Computed values

Crystal  Symmetry  Case  Functional  Remark  Result
Mg<sub>3</sub>WO<sub>6</sub>  No. 148  temperature: 300  r²SCAN+U  -  phonon thermal conductivity κ<sub>ph</sub> in the direction where it is highest, from the Boltzmann equation with r2SCAN+U at 300 K 3.85 W/(m·K); r2SCAN+U BTE mean phonon thermal conductivity at 300 K neglecting phonon-isotope scattering 3.72 W/(m·K); r2SCAN+U BTE 4ph share of heat-carrying phonon scattering at T = 300 K 7.0 %; phonon mean free path at 50% cumulative lattice thermal conductivity at 300 K (BTE, r2SCAN+U) 30.1 nm; κ<sub>L</sub> along a at 300 K (BTE, r2SCAN+U) 3.85 W/(m·K); b-axis lattice thermal conductivity κ<sub>l</sub> at T = 300 K from Boltzmann transport theory at the r²SCAN+U level 3.85 W/(m·K)
tetragonal Sr<sub>2</sub>MgWO<sub>6</sub>  -  temperature: 300  r²SCAN+U  -  phonon thermal conductivity κ<sub>ph</sub> in the direction where it is highest, from the Boltzmann equation with r2SCAN+U at 300 K 3.01 W/(m·K); r2SCAN+U BTE mean phonon thermal conductivity at 300 K neglecting phonon-isotope scattering 2.67 W/(m·K); r2SCAN+U BTE 4ph share of heat-carrying phonon scattering at T = 300 K 18.6 %; phonon mean free path at 50% cumulative lattice thermal conductivity at 300 K (BTE, r2SCAN+U) 2.7 nm; κ<sub>L</sub> along a at 300 K (BTE, r2SCAN+U) 2.46 W/(m·K); b-axis lattice thermal conductivity κ<sub>l</sub> at T = 300 K from Boltzmann transport theory at the r²SCAN+U level 2.46 W/(m·K)
GdBi<sub>3</sub>O<sub>4</sub>Cl<sub>4</sub>  No. 99  temperature: 300  r²SCAN+U+rVV10  without scattering by spins  phonon thermal conductivity κ<sub>ph</sub> in the direction where it is highest, from the Boltzmann equation with r2SCAN+U at 300 K 4.51 W/(m·K); r2SCAN+U BTE mean phonon thermal conductivity at 300 K neglecting phonon-isotope scattering 3.34 W/(m·K); κ<sub>L</sub> along a at 300 K (BTE, r2SCAN+U) 4.51 W/(m·K); b-axis lattice thermal conductivity κ<sub>l</sub> at T = 300 K from Boltzmann transport theory at the r²SCAN+U level 4.51 W/(m·K); κ<sub>L</sub> along c at 300 K (r2SCAN+U, phonon BTE) 0.91 W/(m·K)
LaMoO<sub>3</sub>  No. 62  temperature: 300  r²SCAN+U  without scattering by spins  phonon thermal conductivity κ<sub>ph</sub> in the direction where it is highest, from the Boltzmann equation with r2SCAN+U at 300 K 5.43 W/(m·K); r2SCAN+U BTE mean phonon thermal conductivity at 300 K neglecting phonon-isotope scattering 5.30 W/(m·K); κ<sub>L</sub> along a at 300 K (BTE, r2SCAN+U) 5.28 W/(m·K); b-axis lattice thermal conductivity κ<sub>l</sub> at T = 300 K from Boltzmann transport theory at the r²SCAN+U level 5.04 W/(m·K); κ<sub>L</sub> along c at 300 K (r2SCAN+U, phonon BTE) 5.43 W/(m·K)
PbCuAsO4  P-1  -  r²SCAN+U+rVV10  -  phonon thermal conductivity κ<sub>ph</sub> in the direction where it is highest, from the Boltzmann equation with r2SCAN+U at 300 K 2.60 W/(m·K)
NiAsO<sub>3</sub>  No. 162  temperature: 300, grain: 50  r²SCAN+U  without scattering by spins  phonon thermal conductivity κ<sub>ph</sub> in the direction where it is highest, from the Boltzmann equation with r2SCAN+U at 300 K 21.25 W/(m·K); r2SCAN+U BTE mean phonon thermal conductivity at 300 K neglecting phonon-isotope scattering 19.26 W/(m·K); κ<sub>L</sub> along a at 300 K (BTE, r2SCAN+U) 21.25 W/(m·K); b-axis lattice thermal conductivity κ<sub>l</sub> at T = 300 K from Boltzmann transport theory at the r²SCAN+U level 21.25 W/(m·K); κ<sub>L</sub> along c at 300 K (r2SCAN+U, phonon BTE) 14.77 W/(m·K)
Cu<sub>5</sub>O<sub>2</sub>(AsO<sub>4</sub>)<sub>2</sub>  No. 2  temperature: 300  r²SCAN+U  without scattering by spins  phonon thermal conductivity κ<sub>ph</sub> in the direction where it is highest, from the Boltzmann equation with r2SCAN+U at 300 K 3.67 W/(m·K); r2SCAN+U BTE mean phonon thermal conductivity at 300 K neglecting phonon-isotope scattering 2.43 W/(m·K); κ<sub>L</sub> along a at 300 K (BTE, r2SCAN+U) 1.69 W/(m·K); b-axis lattice thermal conductivity κ<sub>l</sub> at T = 300 K from Boltzmann transport theory at the r²SCAN+U level 2.68 W/(m·K); κ<sub>L</sub> along c at 300 K (r2SCAN+U, phonon BTE) 2.31 W/(m·K)
Mn<sub>2</sub>GeO<sub>4</sub>  No. 227  temperature: 300  r²SCAN+U  without scattering by spins  phonon thermal conductivity κ<sub>ph</sub> in the direction where it is highest, from the Boltzmann equation with r2SCAN+U at 300 K 11.80 W/(m·K); r2SCAN+U BTE mean phonon thermal conductivity at 300 K neglecting phonon-isotope scattering 11.86 W/(m·K); κ<sub>L</sub> along a at 300 K (BTE, r2SCAN+U) 11.80 W/(m·K); b-axis lattice thermal conductivity κ<sub>l</sub> at T = 300 K from Boltzmann transport theory at the r²SCAN+U level 11.80 W/(m·K); κ<sub>L</sub> along c at 300 K (r2SCAN+U, phonon BTE) 11.80 W/(m·K)